1. GeO [P212121, #19]: DFT (r2SCAN) ΔEf -1.17 eV/atom [experiment: GeO (phase not stated): formation enthalpy = -248.9 kJ/mol (anhydrous black form)]
2. Dy3Ga5O12 [Ia-3d, #230]: DFT (r2SCAN) ΔEf -2.84 eV/atom
3. Ca4GdSe5 [I4/m, #87]: DFT (r2SCAN) ΔEf -2.24 eV/atom
4. In5Bi2Te [Cm]: r²SCAN+rVV10 ΔEf -0.08 eV/atom
5. Zr5Si2As2 [Cmce, #64]: DFT (r2SCAN) ΔEf -1.14 eV/atom
6. CsTa(PO4)2 [C2/m, #12]: DFT (r2SCAN) ΔEf -2.69 eV/atom
7. KNdPdO3 [C2/m, #12]: hybrid DFT (HSE06) ΔEf -2.02 eV/atom
8. BiO(IO3) [Pca21, #29]: r²SCAN+D4 ΔEf -0.84 eV/atom
9. SO3 [P21/c, #14]: r²SCAN+rVV10 ΔEf -1.16 eV/atom [experiment: formation enthalpy = -454.51 kJ/mol (beta)]
10. Nb3Se2 [I4/mmm]: optB86b-vdW ΔEf -0.62 eV/atom
11. TlLuO3 [P63cm]: hybrid DFT (HSE06) ΔEf -2.10 eV/atom
12. MnFe4Si3 [Amm2, #38]: DFT (r2SCAN) ΔEf -0.27 eV/atom
13. BaTeO3 [P21/m, #11]: B3LYP ΔEf -2.03 eV/atom
14. LiSrSb [Pnma]: r²SCAN+rVV10 ΔEf -1.14 eV/atom
15. ludwigite-type Cu2FeO2(BO3): r²SCAN+U ΔEf -1.57 eV/atom
16. Y2PdGe [Amm2, #38]: DFT (r2SCAN) ΔEf -0.97 eV/atom
17. Zr2RhCu [P21/m, #11]: DFT (r2SCAN) ΔEf -0.53 eV/atom
18. AgCu2SbS4 [I-42m, #121]: hybrid DFT (HSE06) ΔEf -0.28 eV/atom
19. EuMoO4 [I41/a]: r²SCAN+U ΔEf -2.68 eV/atom
20. BaB2Se6 [Cmce, #64]: DFT (r2SCAN) ΔEf -0.70 eV/atom
21. Ca4Rh5P5 [Cmcm]: r²SCAN+rVV10 ΔEf -1.07 eV/atom
22. DyNi4Si [Cmmm, #65]: DFT (r2SCAN) ΔEf -0.61 eV/atom
23. Nd3PS2 [Immm, #71]: DFT (r2SCAN) ΔEf -2.19 eV/atom
24. TlCaAsO4·6H2O [Pmn21, #31]: r²SCAN+rVV10 ΔEf -1.34 eV/atom
25. Ba2Sc2O5 [Pbam, #55]: hybrid DFT (HSE06) ΔEf -3.25 eV/atom
26. BaPbSi2O6 [P21]: DFT (r2SCAN) ΔEf -2.79 eV/atom
27. KSb3O4Cl2 [Amm2, #38]: r²SCAN+rVV10 ΔEf -1.57 eV/atom
28. SrNi2(AsO4)2 [I41cd]: r²SCAN+U ΔEf -1.83 eV/atom
29. Lu2Hf2O7 [C2/m, #12]: r²SCAN0 ΔEf -3.77 eV/atom
30. Bi2Mg4O9 [P-3c1]: r²SCAN0 ΔEf -2.00 eV/atom
31. Hf2AlN MAX phase [P63/mmc, #194]: r²SCAN+rVV10 ΔEf -1.21 eV/atom
32. half-Heusler YPdSb: DFT (r2SCAN) ΔEf -1.24 eV/atom